Relaxed structures from a DFT study of Nb at the Σ5 (310)[001] symmetric tilt grain boundary in fcc Ir

They can include metastable forms and reference structures, such as a clean host or a free molecule. Learned potentials proposed many of the starting structures, and made any amorphous part.

A periodic cell (Ir175Nb), relaxed in r2SCAN with the first 24 atoms held:
176
Lattice="7.69 6.0794 0 -7.69 6.0794 0 0 0 27.5599" pbc="T T T"
Ir -0.961 2.527 0.591
Ir 2.884 2.526 0.591
Ir -0.961 8.606 0.591
Ir 2.884 8.606 0.591
Ir -6.729 6.672 1.089
Ir -2.884 6.672 1.089
Ir 0.961 6.672 1.089
Ir 4.806 6.672 1.089
Ir -4.806 4.866 1.811
Ir -0.961 4.866 1.811
Ir 2.884 4.866 1.811
Ir -0.961 10.945 1.811
Ir -0.961 1.826 25.749
Ir -4.806 7.905 25.749
Ir -0.961 7.905 25.749
Ir 2.884 7.905 25.749
Ir -2.884 3.633 26.471
Ir 0.961 3.632 26.471
Ir -2.884 9.712 26.471
Ir 0.961 9.712 26.471
Ir -4.806 5.566 26.968
Ir -0.961 5.566 26.968
Ir 2.884 5.566 26.968
Ir 6.729 5.566 26.968
Ir -2.883 3.021 2.312
Ir 0.962 3.021 2.311
Ir -2.883 9.099 2.313
Ir 0.963 9.101 2.311
Ir -0.963 1.225 2.911
Ir -4.806 7.306 2.911
Ir -0.962 7.306 2.911
Ir 2.885 7.305 2.911
Ir -6.731 5.455 3.537
Ir -2.885 5.454 3.538
Ir 0.96 5.456 3.536
Ir 4.804 5.452 3.541
Ir -0.963 3.643 4.184
Ir 2.88 3.643 4.182
Ir -0.961 9.722 4.182
Ir 2.881 9.722 4.184
Ir 0.96 1.832 4.75
Ir -2.885 7.913 4.751
Ir 0.96 7.911 4.751
Ir 4.805 7.914 4.752
Ir -4.807 6.082 5.354
Ir -0.963 6.082 5.354
Ir 2.884 6.082 5.352
Ir 6.726 6.082 5.352
Ir -2.886 4.266 5.974
Ir 0.959 4.267 5.973
Ir 4.804 4.269 5.981
Ir 0.96 10.347 5.973
Ir -0.962 2.427 6.6
Ir 2.884 2.427 6.596
Ir -0.965 8.507 6.597
Ir 2.881 8.507 6.6
Ir -6.73 6.714 7.165
Ir -2.886 6.71 7.172
Ir 0.957 6.714 7.164
Ir 4.804 6.714 7.169
Ir -4.809 4.874 7.799
Ir -0.962 4.874 7.799
Ir 2.878 4.874 7.795
Ir -0.96 10.953 7.796
Ir -2.887 3.059 8.415
Ir 0.961 3.052 8.415
Ir 0.955 9.132 8.415
Ir -2.887 9.157 8.391
Ir -0.964 1.226 9.016
Ir -4.808 7.308 9.019
Ir -0.965 7.308 9.021
Ir 2.88 7.306 9.016
Ir -6.747 5.493 9.566
Ir -2.885 5.498 9.595
Ir 0.976 5.492 9.566
Ir 4.804 5.495 9.594
Ir -0.965 3.683 10.232
Ir 2.872 3.682 10.238
Ir -0.956 9.762 10.238
Ir 2.882 9.762 10.232
Ir -2.888 7.919 10.849
Ir 4.801 7.875 10.845
Ir 0.959 1.838 10.861
Ir 0.955 7.917 10.861
Ir -4.797 6.113 11.47
Ir -0.981 6.114 11.471
Ir 2.868 6.12 11.466
Ir 6.736 6.12 11.466
Ir -2.888 4.263 11.942
Ir 0.924 4.291 11.968
Ir 4.801 4.261 11.969
Ir 0.989 10.369 11.969
Ir -0.971 2.461 12.675
Ir 2.88 2.477 12.662
Ir 2.885 8.54 12.675
Ir -0.967 8.558 12.663
Ir -6.717 6.621 13.19
Nb -2.888 6.647 13.232
Ir 0.942 6.621 13.19
Ir 4.803 6.597 13.185
Ir 0.959 3.525 14.37
Ir -2.884 3.57 14.359
Ir -2.885 9.566 14.371
Ir 0.96 9.604 14.37
Ir -4.828 5.449 14.91
Ir -0.945 5.448 14.91
Ir 2.883 5.442 14.859
Ir 6.724 5.443 14.858
Ir 0.953 1.186 15.604
Ir 0.961 7.266 15.604
Ir 4.802 7.269 15.588
Ir -2.887 7.232 15.657
Ir -0.968 3.029 16.097
Ir 2.881 3.026 16.101
Ir -0.966 9.105 16.101
Ir 2.885 9.109 16.097
Ir -2.887 4.827 16.71
Ir 0.98 4.825 16.715
Ir 4.803 4.824 16.687
Ir 0.936 10.904 16.714
Ir -4.828 6.679 17.341
Ir -0.944 6.679 17.342
Ir 2.886 6.684 17.322
Ir 6.721 6.684 17.322
Ir -2.884 2.414 17.973
Ir 0.958 2.416 17.975
Ir -2.885 8.519 18.006
Ir 0.964 8.496 17.975
Ir -4.81 4.23 18.542
Ir -0.962 4.231 18.543
Ir 2.881 4.232 18.539
Ir -0.963 10.311 18.539
Ir -2.886 6.069 19.149
Ir 4.803 6.062 19.145
Ir -6.74 6.063 19.153
Ir 0.967 6.063 19.153
Ir -0.964 1.8 19.762
Ir -4.811 7.881 19.77
Ir -0.959 7.881 19.77
Ir 2.885 7.88 19.762
Ir -2.886 3.646 20.389
Ir 0.959 3.643 20.393
Ir -2.885 9.725 20.389
Ir 0.96 9.723 20.392
Ir -4.809 5.442 20.961
Ir -0.961 5.442 20.961
Ir 2.885 5.439 20.964
Ir 6.726 5.439 20.964
Ir 0.958 1.205 21.588
Ir -2.886 7.286 21.589
Ir 0.961 7.284 21.588
Ir 4.804 7.284 21.584
Ir -0.962 3.022 22.204
Ir 2.882 3.023 22.212
Ir -0.959 9.103 22.212
Ir 2.884 9.101 22.204
Ir -2.884 4.854 22.807
Ir 0.961 4.855 22.809
Ir 4.806 4.853 22.808
Ir 0.961 10.934 22.809
Ir -4.808 6.668 23.376
Ir -0.963 6.668 23.377
Ir 2.884 6.667 23.377
Ir 6.725 6.667 23.377
Ir -2.884 2.402 24.02
Ir 0.96 2.402 24.023
Ir -2.884 8.482 24.023
Ir 0.962 8.482 24.022
Ir -4.805 4.257 24.648
Ir -0.961 4.256 24.647
Ir 2.885 4.258 24.649
Ir -0.961 10.337 24.649
Ir -6.727 6.052 25.246
Ir -2.883 6.052 25.246
Ir 0.962 6.052 25.247
Ir 4.807 6.055 25.25

A slab (Ir175Nb), relaxed in r2SCAN with the first 24 atoms held:
176
Lattice="7.69 6.0794 0 -7.69 6.0794 0 0 0 39.18" pbc="T T F"
Ir -0.961 1.838 17.777
Ir -4.806 7.916 17.777
Ir -0.96 7.917 17.777
Ir 2.884 7.917 17.777
Ir -2.883 3.642 18.5
Ir 0.962 3.641 18.5
Ir -2.883 9.721 18.5
Ir 0.962 9.721 18.5
Ir -4.806 5.579 18.999
Ir -0.961 5.579 18.999
Ir 2.884 5.579 18.999
Ir 6.73 5.579 18.999
Ir -0.961 2.539 20.18
Ir 2.884 2.539 20.18
Ir -0.96 8.618 20.18
Ir 2.884 8.618 20.18
Ir -6.728 6.681 20.678
Ir -2.883 6.681 20.678
Ir 0.962 6.681 20.678
Ir 4.807 6.681 20.678
Ir -4.806 4.878 21.401
Ir -0.961 4.878 21.401
Ir 2.884 4.877 21.401
Ir -0.96 10.957 21.401
Ir -2.888 3.672 6.49
Ir 0.957 3.672 6.49
Ir -2.888 9.751 6.49
Ir 0.957 9.751 6.49
Ir -4.81 5.445 7.03
Ir -0.965 5.445 7.03
Ir 2.88 5.445 7.03
Ir 6.725 5.445 7.03
Ir 0.959 1.213 7.559
Ir -2.886 7.293 7.559
Ir 0.959 7.293 7.559
Ir 4.804 7.293 7.559
Ir -0.965 3.026 8.089
Ir 2.88 3.026 8.089
Ir -0.965 9.105 8.089
Ir 2.88 9.105 8.089
Ir -2.885 4.899 8.76
Ir 0.96 4.899 8.76
Ir 4.805 4.899 8.76
Ir 0.96 10.979 8.76
Ir -4.807 6.736 9.355
Ir -0.962 6.736 9.355
Ir 2.883 6.736 9.355
Ir 6.728 6.736 9.355
Ir -2.885 2.439 9.961
Ir 0.96 2.439 9.961
Ir -2.885 8.519 9.961
Ir 0.96 8.519 9.961
Ir -4.807 4.262 10.563
Ir -0.962 4.262 10.563
Ir 2.883 4.262 10.563
Ir -0.962 10.341 10.563
Ir -6.73 6.092 11.167
Ir -2.885 6.092 11.167
Ir 0.96 6.092 11.167
Ir 4.805 6.092 11.166
Ir -0.963 1.833 11.796
Ir -4.808 7.912 11.796
Ir -0.963 7.912 11.796
Ir 2.882 7.912 11.796
Ir -2.885 3.655 12.393
Ir 0.96 3.655 12.393
Ir -2.885 9.734 12.393
Ir 0.96 9.735 12.393
Ir -4.806 5.466 12.983
Ir -0.961 5.466 12.983
Ir 2.884 5.466 12.983
Ir 6.728 5.466 12.983
Ir 0.96 1.23 13.616
Ir -2.884 7.309 13.616
Ir 0.96 7.309 13.616
Ir 4.805 7.309 13.616
Ir -0.962 3.044 14.23
Ir 2.883 3.044 14.23
Ir -0.962 9.123 14.23
Ir 2.883 9.123 14.23
Ir -2.885 4.872 14.826
Ir 0.96 4.872 14.827
Ir 4.805 4.872 14.826
Ir 0.96 10.951 14.826
Ir -4.806 6.686 15.398
Ir -0.961 6.686 15.398
Ir 2.884 6.685 15.398
Ir 6.729 6.685 15.398
Ir -2.884 2.422 16.051
Ir 0.961 2.422 16.051
Ir -2.884 8.502 16.051
Ir 0.961 8.502 16.051
Ir -4.805 4.273 16.672
Ir -0.96 4.273 16.672
Ir 2.885 4.273 16.672
Ir -0.961 10.352 16.672
Ir -6.729 6.066 17.274
Ir -2.884 6.066 17.274
Ir 0.961 6.066 17.274
Ir 4.806 6.066 17.275
Ir -2.884 3.028 21.905
Ir 0.961 3.027 21.902
Ir -2.884 9.106 21.905
Ir 0.961 9.107 21.902
Ir -0.962 1.233 22.505
Ir -4.807 7.315 22.507
Ir -0.96 7.314 22.506
Ir 2.886 7.313 22.505
Ir -6.729 5.461 23.126
Ir -2.884 5.462 23.126
Ir 0.961 5.462 23.126
Ir 4.806 5.462 23.136
Ir -0.96 3.647 23.78
Ir 2.883 3.646 23.78
Ir -0.961 9.726 23.781
Ir 2.883 9.726 23.779
Ir 0.96 1.833 24.349
Ir 0.96 7.912 24.348
Ir -2.884 7.912 24.352
Ir 4.806 7.914 24.351
Ir -4.806 6.086 24.952
Ir -0.962 6.086 24.951
Ir 2.879 6.084 24.952
Ir 6.732 6.085 24.951
Ir -2.884 4.274 25.563
Ir 0.962 4.266 25.564
Ir 4.806 4.279 25.553
Ir 0.96 10.345 25.564
Ir -0.961 2.429 26.192
Ir 2.882 2.428 26.2
Ir -0.959 8.506 26.2
Ir 2.884 8.509 26.191
Ir -6.745 6.695 26.768
Ir -2.884 6.701 26.79
Ir 0.976 6.694 26.769
Ir 4.805 6.693 26.788
Ir -4.803 4.875 27.383
Ir -0.966 4.875 27.382
Ir 2.877 4.871 27.391
Ir -0.956 10.95 27.391
Ir -2.885 3.038 28.001
Ir 0.962 3.058 28.017
Ir -2.884 9.128 28.003
Ir 0.958 9.137 28.017
Ir -0.957 1.221 28.618
Ir -4.802 7.304 28.616
Ir -0.966 7.305 28.619
Ir 2.878 7.3 28.617
Ir -6.705 5.501 29.212
Ir -2.886 5.489 29.236
Ir 0.936 5.499 29.212
Ir 4.806 5.474 29.219
Ir -0.953 3.699 29.821
Ir 2.901 3.69 29.833
Ir -0.978 9.77 29.833
Ir 2.874 9.777 29.822
Ir 0.97 1.858 30.428
Ir 0.95 7.939 30.428
Ir 4.805 7.948 30.409
Nb -2.886 7.933 30.514
Ir -4.81 6.063 31.093
Ir -0.961 6.061 31.094
Ir 2.895 6.067 31.083
Ir 6.714 6.067 31.085
Ir 0.981 4.247 31.63
Ir -2.886 4.259 31.61
Ir 4.806 4.29 31.617
Ir 0.937 10.326 31.631
Ir -0.957 2.414 32.145
Ir 2.874 8.493 32.146
Ir 2.859 2.403 32.183
Ir -0.942 8.482 32.182
Ir -6.749 6.676 32.693
Ir -2.886 6.71 32.741
Ir 0.978 6.676 32.693
Ir 4.803 6.798 32.714

A slab (Ir175Nb), relaxed in r2SCAN with the first 24 atoms held:
176
Lattice="7.69 6.0794 0 -7.69 6.0794 0 0 0 39.18" pbc="T T F"
Ir -0.961 1.838 17.777
Ir -4.806 7.916 17.777
Ir -0.96 7.917 17.777
Ir 2.884 7.917 17.777
Ir -2.883 3.642 18.5
Ir 0.962 3.641 18.5
Ir -2.883 9.721 18.5
Ir 0.962 9.721 18.5
Ir -4.806 5.579 18.999
Ir -0.961 5.579 18.999
Ir 2.884 5.579 18.999
Ir 6.73 5.579 18.999
Ir -0.961 2.539 20.18
Ir 2.884 2.539 20.18
Ir -0.96 8.618 20.18
Ir 2.884 8.618 20.18
Ir -6.728 6.681 20.678
Ir -2.883 6.681 20.678
Ir 0.962 6.681 20.678
Ir 4.807 6.681 20.678
Ir -4.806 4.878 21.401
Ir -0.961 4.878 21.401
Ir 2.884 4.877 21.401
Ir -0.96 10.957 21.401
Ir -2.888 3.672 6.49
Ir 0.957 3.671 6.49
Ir -2.888 9.751 6.49
Ir 0.957 9.751 6.49
Ir -4.81 5.445 7.03
Ir -0.965 5.445 7.03
Ir 2.88 5.445 7.03
Ir 6.725 5.445 7.03
Ir 0.959 1.213 7.559
Ir -2.886 7.293 7.559
Ir 0.959 7.293 7.559
Ir 4.804 7.293 7.559
Ir -0.965 3.026 8.089
Ir 2.88 3.026 8.089
Ir -0.965 9.105 8.089
Ir 2.88 9.105 8.089
Ir -2.885 4.899 8.76
Ir 0.96 4.899 8.76
Ir 4.805 4.899 8.76
Ir 0.96 10.978 8.76
Ir -4.807 6.736 9.355
Ir -0.962 6.736 9.355
Ir 2.883 6.736 9.355
Ir 6.728 6.736 9.355
Ir -2.885 2.439 9.961
Ir 0.96 2.439 9.961
Ir -2.885 8.519 9.961
Ir 0.96 8.519 9.961
Ir -4.807 4.262 10.563
Ir -0.962 4.262 10.563
Ir 2.883 4.262 10.563
Ir -0.962 10.341 10.563
Ir -6.73 6.092 11.167
Ir -2.885 6.092 11.167
Ir 0.96 6.092 11.167
Ir 4.805 6.092 11.167
Ir -0.963 1.833 11.796
Ir -4.808 7.912 11.796
Ir -0.963 7.912 11.796
Ir 2.882 7.912 11.796
Ir -2.885 3.655 12.394
Ir 0.96 3.655 12.394
Ir -2.885 9.734 12.394
Ir 0.96 9.734 12.393
Ir -4.806 5.466 12.984
Ir -0.961 5.466 12.984
Ir 2.883 5.466 12.984
Ir 6.729 5.466 12.984
Ir 0.96 1.229 13.616
Ir -2.884 7.309 13.616
Ir 0.96 7.309 13.616
Ir 4.805 7.309 13.616
Ir -0.962 3.044 14.23
Ir 2.883 3.044 14.23
Ir -0.962 9.123 14.23
Ir 2.883 9.123 14.23
Ir -2.885 4.872 14.826
Ir 0.96 4.872 14.827
Ir 4.805 4.872 14.827
Ir 0.96 10.951 14.827
Ir -4.806 6.685 15.398
Ir -0.961 6.685 15.398
Ir 2.884 6.685 15.398
Ir 6.729 6.685 15.398
Ir -2.884 2.422 16.051
Ir 0.961 2.422 16.051
Ir -2.884 8.501 16.051
Ir 0.961 8.502 16.051
Ir -4.806 4.273 16.672
Ir -0.96 4.273 16.672
Ir 2.885 4.273 16.672
Ir -0.96 10.352 16.672
Ir -6.728 6.066 17.274
Ir -2.884 6.066 17.275
Ir 0.961 6.066 17.274
Ir 4.806 6.066 17.275
Ir -2.884 3.027 21.905
Ir 0.961 3.027 21.906
Ir -2.885 9.105 21.902
Ir 0.963 9.106 21.902
Ir -0.961 1.235 22.508
Ir -4.806 7.313 22.503
Ir -0.961 7.313 22.506
Ir 2.884 7.312 22.503
Ir -6.729 5.462 23.126
Ir -2.884 5.463 23.128
Ir 0.961 5.462 23.128
Ir 4.807 5.462 23.125
Ir -0.962 3.645 23.78
Ir 2.884 3.644 23.781
Ir -0.961 9.725 23.782
Ir 2.883 9.724 23.78
Ir 0.962 1.831 24.352
Ir -2.885 7.911 24.352
Ir 0.96 7.911 24.352
Ir 4.803 7.911 24.351
Ir -4.805 6.083 24.946
Ir 2.881 6.082 24.945
Ir 6.728 6.083 24.947
Ir -0.962 6.082 24.95
Ir -2.884 4.268 25.563
Ir 0.96 4.269 25.563
Ir 4.801 4.268 25.567
Ir 0.964 10.348 25.567
Ir -0.961 2.424 26.196
Ir 2.889 2.42 26.196
Ir -0.961 8.519 26.176
Ir 2.879 8.5 26.196
Ir -6.726 6.694 26.782
Ir -2.879 6.694 26.791
Ir 0.955 6.694 26.792
Ir 4.8 6.694 26.782
Ir -4.818 4.867 27.374
Ir -0.962 4.869 27.39
Ir 2.893 4.867 27.375
Ir -0.962 10.952 27.389
Ir -2.885 3.048 28.007
Ir 0.959 3.048 28.007
Ir -2.877 9.123 28.018
Ir 0.952 9.124 28.017
Ir -0.962 1.199 28.6
Ir -4.804 7.304 28.622
Ir -0.961 7.283 28.631
Ir 2.88 7.305 28.621
Ir -6.725 5.472 29.221
Ir -2.877 5.476 29.217
Ir 0.952 5.475 29.218
Ir 4.8 5.472 29.22
Ir -0.963 3.699 29.829
Ir 2.87 3.7 29.807
Ir -0.962 9.766 29.842
Ir 2.896 9.779 29.808
Ir 0.959 1.859 30.41
Ir -2.868 7.93 30.43
Ir 0.942 7.928 30.431
Ir 4.804 7.939 30.411
Ir -4.788 6.053 31.103
Ir 2.861 6.053 31.102
Ir 6.725 6.074 31.082
Nb -0.964 6.094 31.201
Ir -2.905 4.236 31.622
Ir 0.977 4.237 31.624
Ir 4.786 4.258 31.62
Ir 0.977 10.338 31.621
Ir -0.964 2.417 32.144
Ir 2.887 2.406 32.143
Ir 2.873 8.485 32.144
Ir -0.963 8.542 32.191
Ir -6.727 6.712 32.679
Ir -2.876 6.7 32.733
Ir 0.949 6.699 32.733
Ir 4.797 6.712 32.679

A slab (Ir175Nb), relaxed in r2SCAN with the first 24 atoms held:
176
Lattice="7.69 6.0794 0 -7.69 6.0794 0 0 0 39.18" pbc="T T F"
Ir -0.961 1.838 17.777
Ir -4.806 7.916 17.777
Ir -0.96 7.917 17.777
Ir 2.884 7.917 17.777
Ir -2.883 3.642 18.5
Ir 0.962 3.641 18.5
Ir -2.883 9.721 18.5
Ir 0.962 9.721 18.5
Ir -4.806 5.579 18.999
Ir -0.961 5.579 18.999
Ir 2.884 5.579 18.999
Ir 6.73 5.579 18.999
Ir -0.961 2.539 20.18
Ir 2.884 2.539 20.18
Ir -0.96 8.618 20.18
Ir 2.884 8.618 20.18
Ir -6.728 6.681 20.678
Ir -2.883 6.681 20.678
Ir 0.962 6.681 20.678
Ir 4.807 6.681 20.678
Ir -4.806 4.878 21.401
Ir -0.961 4.878 21.401
Ir 2.884 4.877 21.401
Ir -0.96 10.957 21.401
Ir -2.888 3.672 6.49
Ir 0.957 3.671 6.49
Ir -2.888 9.751 6.49
Ir 0.957 9.751 6.49
Ir -4.81 5.445 7.03
Ir -0.965 5.445 7.03
Ir 2.88 5.445 7.03
Ir 6.725 5.445 7.029
Ir 0.959 1.213 7.559
Ir -2.886 7.293 7.559
Ir 0.959 7.293 7.559
Ir 4.804 7.293 7.559
Ir -0.965 3.026 8.089
Ir 2.88 3.026 8.089
Ir -0.965 9.105 8.089
Ir 2.88 9.105 8.088
Ir -2.885 4.899 8.76
Ir 0.96 4.899 8.76
Ir 4.805 4.899 8.76
Ir 0.96 10.979 8.76
Ir -4.807 6.736 9.355
Ir -0.962 6.736 9.355
Ir 2.883 6.736 9.355
Ir 6.728 6.736 9.355
Ir -2.885 2.439 9.961
Ir 0.96 2.439 9.961
Ir -2.885 8.519 9.961
Ir 0.96 8.519 9.961
Ir -4.807 4.262 10.563
Ir -0.962 4.262 10.563
Ir 2.883 4.262 10.563
Ir -0.962 10.341 10.563
Ir -6.73 6.092 11.166
Ir -2.885 6.092 11.167
Ir 0.96 6.092 11.167
Ir 4.805 6.092 11.167
Ir -0.963 1.833 11.796
Ir -4.808 7.912 11.796
Ir -0.963 7.912 11.796
Ir 2.882 7.912 11.796
Ir -2.885 3.655 12.393
Ir 0.96 3.655 12.394
Ir -2.885 9.735 12.394
Ir 0.96 9.735 12.393
Ir -4.806 5.466 12.983
Ir -0.961 5.466 12.983
Ir 2.884 5.466 12.983
Ir 6.728 5.466 12.984
Ir 0.96 1.23 13.616
Ir -2.885 7.309 13.616
Ir 0.96 7.309 13.616
Ir 4.805 7.309 13.616
Ir -0.962 3.044 14.23
Ir 2.883 3.044 14.23
Ir -0.962 9.123 14.23
Ir 2.883 9.123 14.23
Ir -2.885 4.872 14.827
Ir 0.96 4.872 14.827
Ir 4.805 4.872 14.827
Ir 0.96 10.951 14.827
Ir -4.806 6.686 15.397
Ir -0.961 6.685 15.398
Ir 2.884 6.686 15.398
Ir 6.729 6.685 15.397
Ir -2.884 2.422 16.051
Ir 0.961 2.422 16.051
Ir -2.884 8.501 16.051
Ir 0.961 8.502 16.051
Ir -4.806 4.273 16.672
Ir -0.96 4.273 16.672
Ir 2.885 4.273 16.672
Ir -0.961 10.352 16.672
Ir -6.728 6.066 17.274
Ir -2.884 6.066 17.275
Ir 0.961 6.066 17.275
Ir 4.807 6.066 17.275
Ir -2.884 3.027 21.903
Ir 0.961 3.027 21.904
Ir -2.883 9.107 21.905
Ir 0.961 9.106 21.906
Ir -0.961 1.235 22.51
Ir -4.806 7.312 22.506
Ir -0.96 7.311 22.507
Ir 2.884 7.311 22.506
Ir -6.73 5.461 23.128
Ir -2.885 5.461 23.127
Ir 0.962 5.462 23.127
Ir 4.807 5.461 23.127
Ir -0.961 3.646 23.777
Ir 2.886 3.647 23.778
Ir -0.961 9.724 23.785
Ir 2.882 9.726 23.777
Ir 0.966 1.832 24.357
Ir -2.884 7.914 24.355
Ir 0.961 7.913 24.355
Ir 4.8 7.911 24.357
Ir 6.728 6.096 24.931
Ir -4.808 6.079 24.952
Ir -0.962 6.085 24.951
Ir 2.885 6.079 24.952
Ir -2.883 4.268 25.558
Ir 0.96 4.269 25.559
Ir 4.808 4.268 25.57
Ir 0.959 10.347 25.572
Ir -0.961 2.42 26.196
Ir 2.87 2.423 26.178
Ir -0.961 8.51 26.203
Ir 2.899 8.502 26.178
Ir -6.729 6.688 26.791
Ir -2.881 6.696 26.787
Ir 0.957 6.697 26.787
Ir 4.804 6.688 26.791
Ir -4.804 4.876 27.387
Ir -0.962 4.851 27.373
Ir 2.879 4.877 27.387
Ir -0.961 10.939 27.398
Ir 0.964 3.049 28.015
Ir -2.89 3.05 28.016
Ir -2.89 9.13 28.018
Ir 0.966 9.129 28.018
Ir -0.962 1.211 28.615
Ir -4.785 7.32 28.611
Ir -0.963 7.306 28.614
Ir 2.862 7.319 28.612
Ir -6.726 5.479 29.222
Ir -2.883 5.482 29.224
Ir 0.959 5.482 29.224
Ir 4.803 5.478 29.222
Ir -0.961 3.698 29.823
Ir 2.89 3.698 29.826
Ir 2.877 9.778 29.827
Nb -0.961 9.753 29.916
Ir 0.959 1.857 30.419
Ir -2.878 7.938 30.433
Ir 0.953 7.938 30.434
Ir 4.808 7.937 30.418
Ir -4.832 6.054 31.095
Ir -0.962 6.081 31.112
Ir 2.905 6.054 31.095
Ir 6.727 6.088 31.068
Ir -2.89 4.254 31.62
Ir 0.964 4.254 31.619
Ir 4.78 4.257 31.657
Ir 0.983 10.337 31.658
Ir 2.892 8.471 32.149
Ir -0.964 2.441 32.162
Ir 2.872 2.392 32.15
Ir -0.964 8.471 32.191
Ir -6.753 6.742 32.706
Ir -2.93 6.685 32.696
Ir 1.004 6.686 32.697
Ir 4.825 6.74 32.705
